Crystal & Space group & Case & Method & Remark & Result & measured \\
\hline
AgGa₃As₂Se₂ & P-4m2 & electrons & HSE06 with spin–orbit coupling & - & S at carrier concentration 1e+18 cm⁻³ and T = 600 K -278 μV/K; S at carrier concentration 1e+19 cm⁻³ and T = 600 K -115 μV/K & - \\
ordered Mg₀.₅Cd₀.₅S & R3m & - & DFT (r2SCAN) & - & phonon cut-off frequency ν_max 395 cm-1; ω_LO,max at Γ 395 cm-1; average phonon frequency ⟨ω⟩ 210 cm-1; Debye characteristic temperature from the first moment of the phonon spectrum 403 K; widest phononic band gap 11 cm-1; zero-point vibrational energy (ZPVE) 39.1 meV per atom & - \\
MnFeGaO4 & Imma & - & r2SCAN+U & - & volume 10.9 Å^3/atom & - \\
Li(NH₃)B₃H₈ & Cc & - & r2SCAN+rVV10 & without LO-TO splitting & ω_max(Γ) 3554 cm-1 & - \\
Na₂MgSn & P6₃/mmc & 300 K & DFT (r2SCAN) & - & κ_ph 2.4 W/(m K); lattice contribution to thermal conductivity in the isotopically pure limit 2.4 W/(m K); polycrystalline lattice thermal conductivity (100 nm grain size) 1.8 W/(m K); thermal diffusivity of the lattice 1.7 mm²/s; isochoric heat capacity per unit volume 1.44 MJ/(m³ K); specific-heat-weighted anharmonic phonon linewidth in percent of frequency 2.9 & - \\
SrZn₁₁ & I4₁/amd & - & DFT (r2SCAN) & - & a-axis plasma energy 4.4 eV; plasma energy along the c axis 3.9 eV & - \\
LaNiBi & F-43m & - & DFT (r2SCAN) & - & La RMS displacement per axis at 0 K 0.034 Å; Ni RMS displacement per axis at 0 K 0.054 Å; Bi RMS displacement per axis at 0 K 0.032 Å & - \\
Li₄SrN₂ & I4₁/amd & electrons & HSE06 with spin–orbit coupling & - & maximum PF/τ at 300 K with a Seebeck coefficient of at least 100 μV/K in magnitude 2.3 ×10¹⁰ W/(m K² s); maximum PF/τ at 600 K with a Seebeck coefficient of at least 100 μV/K in magnitude 6.3 ×10¹⁰ W/(m K² s); maximum PF/τ at 900 K with a Seebeck coefficient of at least 100 μV/K in magnitude 16 ×10¹⁰ W/(m K² s) & - \\
Sr₂Pd₃O₈ & R-3m & - & DFT (r2SCAN) & - & convex hull distance ΔE_hull 20 meV per atom; E_coh 4.34 eV per atom; crystal density 5.69 g/cc & - \\
Na₂Si₂O₅ & P2₁/c & - & DFT (r2SCAN) & - & vibrational free energy F_vib at T = 50 K 85 meV per atom; vibrational free energy F_vib at T = 100 K 84 meV per atom; vibrational free energy F_vib at T = 200 K 76 meV per atom; vibrational free energy F_vib at T = 298 K 61 meV per atom; vibrational free energy F_vib at T = 600 K -16 meV per atom; vibrational free energy F_vib at T = 1000 K -170 meV per atom & - \\
ZnBe₂S₃ & Fdd2 & - & DFT (r2SCAN) & - & theoretical bandgap 3.55 eV & - \\
two-layer pseudowollastonite (CaSiO3) & C2/c & - & DFT (r2SCAN) & - & nearest-neighbour Si–O distance 1.59 Å; nearest-neighbour Ca–O distance 2.27 Å & - \\
SiTe₂ & P2₁/c & 600 K & r2SCAN+rVV10 & - & median MFP of heat-carrying phonons 8.6 nm; median velocity of the phonons responsible for heat conduction 1.2 km/s; median relaxation time τ of the heat carriers 6.3 ps & - \\
spinel MgGa₂O₄ & Fd-3m & - & DFT (r2SCAN) & - & clamped-ion dielectric permittivity ε(∞) 3.43; vibrational part of the static dielectric constant 6.17; optical refractive index 1.85; optical anisotropy Δn 0.000; sub-bandgap reflectance 0.089; high-frequency polarizability α_∞ 7.75 Å³ per formula unit & refractive index 1.88 (spinel, single crystal, at 600 nm, ellipsometry) \\
antifluorite Rb₂Se & - & holes & r2SCAN with spin–orbit coupling & The holes are so heavy that they may hop rather than move in bands, which the calculation assumes & S at carrier concentration 1e+18 cm⁻³ and T = 300 K 751 μV/K; S at carrier concentration 1e+19 cm⁻³ and T = 300 K 553 μV/K; S at carrier concentration 1e+20 cm⁻³ and T = 300 K 356 μV/K; S at carrier concentration 1e+21 cm⁻³ and T = 300 K 170 μV/K & - \\
BaTiSi3O9 & P-6c2 & - & DFT (r2SCAN) & signs depend on the cell's orientation & piezoelectric coefficient e22 0.01 C/m2 & - \\
Al₂Se₃ & Cc & 300 K & DFT (r2SCAN) & - & a-axis lattice thermal conductivity of a single 100 nm grain 2.7 W/(m K); κ_L ∥ b (within one 100 nm grain) 2.3 W/(m K); intragranular κ_lat along the c axis (grain size 100 nm) 3.9 W/(m K) & - \\
Mg3Cu2Zn2P4 & P-3m1 & - & HSE06 with spin–orbit coupling & - & Seebeck coefficient S_a of the undoped material at 300 K 70 μV/K; Seebeck coefficient S_a of the undoped material at 600 K 63 μV/K; Seebeck coefficient S_a of the undoped material at 900 K 57 μV/K; thermopower S (undoped, c direction, 300 K) -435 μV/K; thermopower S (undoped, c direction, 600 K) -340 μV/K; thermopower S (undoped, c direction, 900 K) -312 μV/K & - \\
CuSnAsS₄ & Imma & electrons & r2SCAN with spin–orbit coupling & The undoped crystal's own electrons and holes change the coefficient by 10 μV/K or more up to 10¹⁹ per cm³ at 600 K and up to 10²⁰ at 900 K, and the second set's often at heavier doping and lower temperature too. Those values hang on the gap, and on giving electrons and holes the same relaxation time. r2SCAN usually makes a gap too narrow. HSE06 gives these bands a gap of 0.66 eV & highest power factor normalised by the relaxation time at 300 K 7.1 ×10¹⁰ W/(m K² s); highest power factor normalised by the relaxation time at 600 K 18 ×10¹⁰ W/(m K² s); highest power factor normalised by the relaxation time at 900 K 29 ×10¹⁰ W/(m K² s) & - \\
NiPdAu₂O₄ & C2/m & - & r2SCAN+U & - & nearest-neighbour Au–O distance 2.02 Å; nearest-neighbour Pd–O distance 2.02 Å; nearest-neighbour Ni–O distance 2.04 Å & - \\
ZnBeSe2 & Pmn21 & at 300 K & DFT (r2SCAN) & - & median MFP of heat-carrying phonons 140 nm; median velocity of the phonons responsible for heat conduction 2.4 km/s; median relaxation time τ of the heat carriers 51 ps & - \\
BaPt₂Ga₄ & Immm & - & DFT (r2SCAN) & - & resistivity ρ_a at T = 300 K 11 μΩ·cm; b-axis resistivity at 300 K 22 μΩ·cm; ρ (I ∥ c) at 300 K 28 μΩ·cm & - \\
SrMnTeO₆ & P312 & 300 K & r2SCAN+U & - & a-axis lattice thermal conductivity of a single 100 nm grain 8.3 W/(m K); κ_L ∥ b (within one 100 nm grain) 8.3 W/(m K); intragranular κ_lat along the c axis (grain size 100 nm) 3.7 W/(m K) & - \\
ScPSe2S2 & P-1 & at 600 K & r2SCAN+rVV10 & - & κ_ph 1.1 W/(m K); lattice contribution to thermal conductivity in the isotopically pure limit 1.1 W/(m K); polycrystalline lattice thermal conductivity (100 nm grain size) 0.95 W/(m K); thermal diffusivity of the lattice 0.67 mm²/s; isochoric heat capacity per unit volume 1.67 MJ/(m³ K); specific-heat-weighted anharmonic phonon linewidth in percent of frequency 4.4 & - \\